First-principles data

compound, symmetry, system, theory, remark, result
tetragonal MoSi2, "I4/mmm, No. 139", substitutional rhodium impurity at the molybdenum site (RhMo), RPBE on r2SCAN geometries, not checked against measurements; may not be converged with the cell's size, solution energy (against bulk Rh and bulk Mo) 1.01 eV
cubic CoSi2, "Fm-3m, No. 225", substitutional scandium impurity at the silicon site (ScSi), optB86b-vdW on r2SCAN geometries, not checked against measurements, solution energy (against bulk Sc and bulk Si) 0.35 eV
Ru2Al3, I4/mmm, "Mn on Ru's site, rich limits set by the pure elements or spontaneous vacancies, ignoring other compounds", r2SCAN meta-GGA, not checked against measurements, "solution energy (Ru-rich, Mn from bulk Mn) 0.87 eV; solution energy (Al-rich, Mn from bulk Mn) -1.05 eV"
Ta2AlC, P63/mmc, Os on Ta's site, optB86b-vdW on r2SCAN geometries, not checked against measurements, solution energy (against bulk Os and bulk Ta) 2.03 eV
an extra Ni atom in organosilicate glass (SiCOH) with one methyl group to three Si, -, "charge +2, Fermi level at mid-gap, mean over cells' lowest sites", HSE06 on r2SCAN geometries, not checked against measurements; the glass is a bond-switching model, solution energy (against a free Ni atom) -0.03 eV
NbC, Fm-3m, Sb on C's site, r2SCAN meta-GGA, not checked against measurements, solution energy (against bulk Sb and diamond) 7.16 eV
NbSi2, P6222, "Ta on Nb's site, rich limits set by the pure elements or spontaneous vacancies, ignoring other compounds", optB86b-vdW on r2SCAN geometries, not checked against measurements, "solution energy (Nb-rich, Ta from bulk Ta) 0.22 eV; solution energy (Si-rich, Ta from bulk Ta) -1.37 eV"
hexagonal TaSi2, "P6222, No. 180", substitutional antimony impurity at the silicon site (SbSi), RPBE on r2SCAN geometries, not checked against measurements, solution energy (against bulk Sb and bulk Si) 1.93 eV
interstitially incorporated Ir in amorphous Zr2Al2O7, -, "charge +3, Fermi level at mid-gap, mean over cells' lowest sites", r2SCAN meta-GGA, not checked against measurements; a learned potential made the glass, solution energy (against bulk Ir) 4.16 eV; solution energy (against a free Ir atom) -2.94 eV
amorphous phase of TiSi2O6, -, "one Cl2 molecule, at one cell's lowest site, centred 3.08 Å from the nearest atom of the undisturbed glass, closest contact Cl to Ti 2.97 Å", rev-vdW-DF2 on r2SCAN+rVV10 geometries, "not checked against measurements; a learned potential made the glass; for the intact gas, which may also react with the glass", "solution energy (from the free gas, negative if bound) -0.62 eV"
trigonal Ta2N, "P-31m, No. 162", substitutional bismuth impurity at the tantalum site (BiTa), PBEsol on r2SCAN geometries, not checked against measurements, solution energy (against bulk Bi and bulk Ta) 5.33 eV
Pd2Si, P-62m, interstitial In, PBEsol on r2SCAN geometries, not checked against measurements, solution energy (against bulk In) 0.66 eV
hexagonal TaN, "P-62m, No. 189", "substitutional gold impurity at the tantalum site (AuTa), the lowest of the inequivalent sites", RPBE on r2SCAN geometries, not checked against measurements; may not be converged with the cell's size, solution energy (against bulk Au and bulk Ta) 4.82 eV
normal-density SiO2 continuous random network generated by bond switching, -, "one Xe atom, at one cell's lowest site, centred 3.22 Å from the nearest atom of the undisturbed glass, closest contact Xe to O 3.30 Å", r2SCAN on r2SCAN+rVV10 geometries, not checked against measurements; the glass is a bond-switching model, "solution energy (from the free gas, negative if bound) 0.11 eV"
amorphous phase of Al3O3N, -, "one Ne atom, at one cell's lowest site, centred 2.24 Å from the nearest atom of the undisturbed glass, closest contact Ne to O 2.38 Å", r2SCAN on r2SCAN+rVV10 geometries, not checked against measurements; a learned potential made the glass, "solution energy (from the free gas, negative if bound) 0.97 eV"
cubic ScAl, "Pm-3m, No. 221", substitutional iridium impurity at the scandium site (IrSc), PBEsol on r2SCAN geometries, not checked against measurements; may not be converged with the cell's size, solution energy (against bulk Ir and bulk Sc) -0.04 eV
interstitially incorporated Rh in amorphous MgSiO3, -, "charge +2, Fermi level at mid-gap, mean over cells' lowest sites", PBEsol on r2SCAN geometries, not checked against measurements; a learned potential made the glass; the glass settled further in some cells, solution energy (against bulk Rh) 4.33 eV; solution energy (against a free Rh atom) -2.34 eV
TaC, Fm-3m, "Br trapped at a vacancy of C, Br next to 6 Ta and 12 C, including the vacancy's formation, Br taken from HBr with release of H2, removed C referred to the pure element", r2SCAN+rVV10 on rescaled r2SCAN geometries, not checked against measurements, solution energy (without zero-point energy) 5.78 eV; solution energy (with zero-point energy from r2SCAN) 5.80 eV
hexagonal VN, "P-6m2, No. 187", "substitutional palladium impurity at the nitrogen site (Pd_N), rich limits set by the pure elements or spontaneous vacancies, ignoring other compounds", RPBE on r2SCAN geometries, not checked against measurements, "solution energy (V-rich, Pd from bulk Pd) 6.89 eV; solution energy (N-rich, Pd from bulk Pd) 8.83 eV"
HfC, Fm-3m, interstitial Ta, r2SCAN meta-GGA, not checked against measurements, solution energy (against bulk Ta) 9.61 eV
trigonal Nb2N, "P-31m, No. 162", "substitutional platinum impurity at the nitrogen site (PtN), the lowest of the inequivalent sites, rich limits set by the pure elements or spontaneous vacancies, ignoring other compounds", RPBE on r2SCAN geometries, not checked against measurements, "solution energy (Nb-rich, Pt from bulk Pt) 3.61 eV; solution energy (N-rich, Pt from bulk Pt) 6.05 eV"
an extra Ge atom in amorphous Ru80P20, -, "relaxed from the largest voids, mean over sites", PBEsol on r2SCAN geometries, not checked against measurements; a learned potential made the glass, solution energy (against bulk Ge) 0.03 eV
Ta2C, P-3m1, interstitial Li, r2SCAN meta-GGA, not checked against measurements, solution energy (against bulk Li) 3.72 eV
cubic PtAl2, "Fm-3m, No. 225", "substitutional germanium impurity at the aluminum site (GeAl), rich limits set by the pure elements or spontaneous vacancies, ignoring other compounds", PBEsol on r2SCAN geometries, not checked against measurements, "solution energy (Pt-rich, Ge from bulk Ge) -0.71 eV; solution energy (Al-rich, Ge from bulk Ge) 0.59 eV"
hexagonal Ti3SiC2, "P63/mmc, No. 194", "substitutional rhenium impurity at the titanium site (ReTi), the lowest of the inequivalent sites", r2SCAN meta-GGA, not checked against measurements, solution energy (against bulk Re and bulk Ti) 1.66 eV
cubic WN, "Pm-3m, No. 221", "substitutional iron impurity at the nitrogen site (FeN), rich limits set by the pure elements or spontaneous vacancies, ignoring other compounds", optB86b-vdW on r2SCAN geometries, not checked against measurements, "solution energy (W-rich, Fe from bulk Fe) 1.61 eV; solution energy (N-rich, Fe from bulk Fe) 2.70 eV"
cubic W, "Pm-3n, No. 223", "bromine in an interstitial position (Br_i), most stable site, Br next to 5 W, Br taken from HBr with release of H2", r2SCAN+rVV10 on rescaled r2SCAN geometries, not checked against measurements, solution energy (without zero-point energy) 9.61 eV; solution energy (with zero-point energy from r2SCAN) 9.63 eV
orthorhombic TiSi, "Pnma, No. 62", substitutional ruthenium impurity at the silicon site (RuSi), PBEsol on r2SCAN geometries, not checked against measurements, solution energy (against bulk Ru and bulk Si) 1.82 eV
amorphous phase of GeSe, -, "one Ar atom, at one cell's lowest site, centred 2.74 Å from the nearest atom of the undisturbed glass, closest contact Ar to Se 3.34 Å", r2SCAN+rVV10, not checked against measurements; a learned potential made the glass, "solution energy (from the free gas, negative if bound) 0.17 eV; zero-point correction to the solution energy 0.02 eV"
tetragonal Ti2N, "P42/mnm, No. 136", niobium in an interstitial position (Nb_i), optB86b-vdW on r2SCAN geometries, not checked against measurements; it pushes an atom of Ti off its site, solution energy (against bulk Nb) 5.22 eV
MoP, P-6m2, "Nb on Mo's site, rich limits set by the pure elements or spontaneous vacancies, ignoring other compounds", RPBE on r2SCAN geometries, not checked against measurements, "solution energy (Mo-rich, Nb from bulk Nb) -0.58 eV; solution energy (P-rich, Nb from bulk Nb) -1.83 eV"
cubic AuAl2, "Fm-3m, No. 225", substitutional nickel impurity at the aluminum site (NiAl), PBEsol on r2SCAN geometries, not checked against measurements, solution energy (against bulk Ni and bulk Al) 1.20 eV